Computed values

Crystal; Space group; Method; Result
Hf4Ru5Ga; P4/mmm; r2SCAN meta-GGA; formation energy from the elements -0.79 eV/atom
SrScNpO6; P-31c; r2SCAN meta-GGA; "electron density-of-states effective mass 25 m0; N_c at 300 K 3.2e+21 cm⁻³; energy separation to the next conduction band 0.00 eV; hole effective mass m_h* 4.1 m0; density-of-states mass m_d* for holes 5.1 m0; effective density of states in the valence band at 300 K 2.9e+20 cm⁻³"
K2Li2PaSe4; C2/m; r2SCAN+rVV10 shifted to the HSE06 gap; "principal refractive index at 589 nm (axis inclined 6° to c) 2.14; refractive index (589 nm, nearly ⊥ bc plane) 2.22; refractive index along the b axis at 589 nm 2.24"
Cs2LiAsBr6; Fm-3m; HSE06 hybrid DFT; "theoretical E_g^dir 3.46 eV; bandgap calculated with spin–orbit coupling (SOC) 2.96 eV"
V3Co4Ga; P4/mmm; r2SCAN meta-GGA; average interband contribution to Im(ε) in the 800–2500 nm range 26
Y2RuZn16; R3m; r2SCAN meta-GGA; "electric field gradient V_zz at Ru 1.40 ×10²¹ V/m²; EFG asymmetry parameter η at the Ru site 0.00; absolute value of the nuclear quadrupole coupling constant of ruthenium 15.6 MHz; highest Ru NQR frequency 4.67 MHz"
La4Bi2N; I4/mmm; r2SCAN+rVV10; density of states at the Fermi energy 0.57 per eV per atom
C24H20Mn3N10O10; P-1; r2SCAN+rVV10; conduction-band effective mass 7.10 m0
SrAu2Sn2; P4/nmm; r2SCAN meta-GGA; density of states at the Fermi energy 0.36 per eV per atom
Zr3Ga3Al; C2/m; r2SCAN meta-GGA; formation energy from the elements -0.68 eV/atom
Ca4Ga3Ge; Pmm2; r2SCAN meta-GGA; "electric field gradient V_zz at Ge -4.50 ×10²¹ V/m²; EFG asymmetry parameter η at the Ge site 0.77; absolute value of the nuclear quadrupole coupling constant of germanium 21.3 MHz; highest Ge NQR frequency 3.38 MHz"
Pd2Pt3Ag; P4/mmm; r2SCAN meta-GGA; "electric field gradient V_zz at Pd 1.58 ×10²¹ V/m²; EFG asymmetry parameter η at the Pd site 0.00; absolute value of the nuclear quadrupole coupling constant of palladium 25.2 MHz; highest Pd NQR frequency 7.57 MHz; electric field gradient V_zz at Ag -2.86 ×10²¹ V/m²; EFG asymmetry parameter η at the Ag site 0.00"